crystal & system & theory & remark & result \\
\hline
reaction CH3C(CH2)CH2* + O* → tmm* + OH* on Mo(111) & tmm: trimethylenemethane & harmonic transition-state theory on rev-vdW-DF2 & this method missed its lab check on barriers & lg(k_f/s⁻¹) at 200 °C, site-normalised, unit coverages 5.2; lg(k_f/s⁻¹) at 300 °C, site-normalised, unit coverages 6.5; lg(k_f/s⁻¹) at 400 °C, site-normalised, unit coverages 7.4; log10 of the reverse rate constant in s⁻¹ at 300 °C, per site at unit coverages 8.0 \\
the reaction Rh(acac)(CO)2* → Rh(CH3C(O)CHC(CH2)O)(CO)2* + H* on Rh(111) precovered with 3.8 NH per nm² & 1.57 nm² cell, acac: acetylacetonate & harmonic transition-state theory on rev-vdW-DF2 & this method missed its lab check on clean surfaces' barriers; may be too fast, as any rise to the separated fragments isn't counted & base-10 logarithm of the forward reaction rate constant in s⁻¹ at 200 °C 9.8; base-10 logarithm of the forward reaction rate constant in s⁻¹ at 300 °C 10.2; base-10 logarithm of the forward reaction rate constant in s⁻¹ at 400 °C 10.6; log10 of the reactive uptake coefficient at 300 °C, excluding site blocking by the layer 0.0 \\
reaction dmbd* → CH3C(CH)C(CH2)CH3* + H* on Ru(10-11) & dmbd: 2,3-dimethylbutadiene & harmonic transition-state theory on rev-vdW-DF2 & this method missed its lab check on barriers & base-10 logarithm of the forward reaction rate constant in s⁻¹ at 200 °C 11.8; base-10 logarithm of the forward reaction rate constant in s⁻¹ at 300 °C 12.0; base-10 logarithm of the forward reaction rate constant in s⁻¹ at 400 °C 12.3; log10 of the reverse rate constant in s⁻¹ at 300 °C, per site at unit coverages 6.5; common logarithm of the reaction probability per molecule striking the surface from the gas at 300 °C 0.0 \\
decomposition of adsorbed CH3CH2CH to adsorbed CH3CH2C and adsorbed H on the silicon-terminated (10-11) face of hexagonal MoSi2 & - & harmonic transition-state theory on r²SCAN+rVV10//rev-vdW-DF2 & the same calculation in rev-vdW-DF2 missed its lab check on barriers & base-10 logarithm of the forward reaction rate constant in s⁻¹ at 200 °C 4.8; base-10 logarithm of the forward reaction rate constant in s⁻¹ at 300 °C 6.3; base-10 logarithm of the forward reaction rate constant in s⁻¹ at 400 °C 7.3; log10 of the reverse rate constant in s⁻¹ at 300 °C, per site at unit coverages 6.6 \\
formation of cyclo[CH2CH2CH2CH2CH2CH2CH2CH]* and H* from cyclo[CH2CH2CH2CH2CH2CH2CH2CH2]* on the Ir(111) facet & - & harmonic transition-state theory on RPBE//rev-vdW-DF2 & the reactant is unbound in this method, so this means little & base-10 logarithm of the forward reaction rate constant in s⁻¹ at 200 °C 4.4; base-10 logarithm of the forward reaction rate constant in s⁻¹ at 300 °C 5.8; base-10 logarithm of the forward reaction rate constant in s⁻¹ at 400 °C 6.8 \\